First-principles data

Calculations on KHIBr in Pm with r²SCAN+rVV10 yield an exfoliation energy of 18.7 meV/Å², an exfoliation energy of 102 meV/atom, an exfoliation energy without relaxing the layer of 30.8 meV/Å², a layer step in vacuum level of 1.16 eV and a layer thickness between outermost nuclei of 4.00 Å.
With r²SCAN+U, we obtain for the (110) facet of Ba₃VO₅ in I4/mcm (outermost layer 2 O, subsurface Ba₂V₂O₄, from the bulk band edges) an electron affinity of 2.45 eV.